| Compound | Theory | ETS relative to the gas-phase reactant [eV] |
|---|---|---|
| decomposition step of surface-bound cyclic CH(CH₂CH₃)CH₂CH₂CH₂CH₂CH₂ to cyclic C(CH₂CH₃)CH₂CH₂CH₂CH₂CH₂ plus adsorbed H on Mo(321) | RPBE//rev-vdW-DF2 | 1.29 |